Calculated properties

formula; system; method; remark; result
bare Si(001) slab with the (2×1) reconstruction; gain peak (mostly the Si-H stretch of SiH bonded to C and two Si) in the infrared difference spectrum (after less before, reacting groups only, field normal to the surface, 20 cm-1 line width) of the step SiH2Cl2(g) → SiHCl2* + H* (at the two atoms of one dimer (bare Si and bare C)), 2.4 nm² supercell; r2SCAN+rVV10; the product may have lower forms; harmonic wavenumber 2168 cm-1
SiO2(101) (α-cristobalite, 4.9 NH2/nm²); "band of the scissor of NH2 bonded to Hf and Si (mixed with the scissor of NH2 bonded to Si; 2 modes per cell) at the reacting site after the step N-H* + HfCl4 → N-HfCl3* + HCl, 1.6 nm² supercell"; rev-vdW-DF2; "such values missed their lab check in r2SCAN+rVV10; one of several forms of this termination; the product may have lower forms"; harmonic wavenumber (intensity-weighted mean) 1524 cm-1
hydroxylated (-111)-oriented monoclinic HfO2 surface with 2.3 × 10¹⁴ terminal OH, 2.3 × 10¹⁴ bridging OH and 2.3 × 10¹⁴ H2O per cm²; band of the O-H stretch of hydrogen-bonded OH bonded to two Hf (3 modes per cell), 1.3 nm² supercell; rev-vdW-DF2; such values missed their lab check in r2SCAN+rVV10; harmonic wavenumber (intensity-weighted mean) 3403 cm-1
(0001)-oriented β-Si3N4 with 6.0 NH2 and 6.0 NH surface species per nm²; "band of the N-H stretch of hydrogen-bonded NH2 bonded to two Si (the higher in wavenumber of 2 such; one mode per cell) at the reacting site after the step N-H* + MoF6 → N-MoF5* + HF, 1.5 nm² supercell"; rev-vdW-DF2; "such values missed their lab check in r2SCAN+rVV10; the product may have lower forms"; harmonic wavenumber 2881 cm-1
4H-SiC; nitrogen on the carbon site next to sulfur on the carbon site, 4H polytype, charge +1, Cs symmetry, local vibrational mode: the highest of 2, in a phonon gap; RPBE at r2SCAN's lattice; its lab check passed, but had no case like this; harmonic wavenumber (96-site cell, one k-point) 676 cm-1
hydroxyl-covered wurtzite-type ZnO(0001) with 5.6 bridged OH groups per nm²; band of the O-H stretch of OH bonded to Mo and Zn (one mode per cell) at the reacting site after the step O-H* + MoO2Cl2 → O-MoO2Cl* + HCl, 1.1 nm² supercell; DFT-PBEsol; "such values missed their lab check in r2SCAN+rVV10; the slab has an unscreened polarization field; the product may have lower forms"; harmonic wavenumber 3644 cm-1
AlN(10-10) with 1 ML NH2 atop surface Al and 1 ML H atop surface N (one per site); band of the bend of NH bonded to three Al (12 modes per cell), 0.9 nm² supercell; r2SCAN+rVV10; -; "harmonic wavenumber (intensity-weighted mean) 958 cm-1; harmonic wavenumber with D in place of H 708 cm-1"
hydroxylated (0001) surface of α-Al2O3 at a bridging OH coverage of 15.3 nm⁻²; "band of the O-H stretch of OH bonded to two Al (the higher in wavenumber of 2 such; 3 modes per cell) at the reacting site after the step O-H* + O-HfCl3* → (O)2HfCl2* + HCl (earlier: HfCl4 binds at O-H and loses Cl as HCl), 1.4 nm² supercell"; r2SCAN+rVV10; "such values missed their lab check in r2SCAN+rVV10; the product may have lower forms"; "harmonic wavenumber (intensity-weighted mean) 3843 cm-1; anharmonic wavenumber (Morse estimate) 3656 cm-1; harmonic wavenumber with D in place of H 2798 cm-1"